Calculated properties

Cu6Ti2HfMg3 [Cmmm]
functional: HSE06
remark: doubtful: it includes the strain energy of another functional's geometry
enthalpy of formation: -0.07 eV atom⁻¹

RhTa [P4/mmm]
functional: PET-OMat-S (machine-learned potential)
c44: 99.81 GPa
Poisson's ratio ν_H in the Hill approximation: 0.365
polycrystalline longitudinal sound velocity: 4.620 km s⁻¹
speed of sound (shear waves, polycrystal): 2.131 km s⁻¹
Debye temperature from elastic constants: 284.0 K

Cu2NiBa [R3m], biaxial ε_∥ = +1%, (0001) plane
functional: MACE-MPA-0 (machine-learned potential)
volume: 22.1 A^3/atom

Cu3Pt6WMo2 [Cmmm]
functional: PBEsol
calculated bandgap: 0.00 eV